First-principles data

1. Σ9 (114)[1-10] symmetric tilt grain boundary in bcc Mo, pulled along its normal at 0 K with the lateral lattice held, 36-site bicrystal 4.5 Å across at its narrowest with boundaries 14 Å apart, 450 eV cutoff, strain counted from the clean bicrystal's length: r2SCAN (remark: not fully relaxed) largest void radius at 15% strain (measured to the nearest nucleus) 2.8 angstrom, largest lateral slip between neighbouring atoms (at 15% strain) 0.6 Å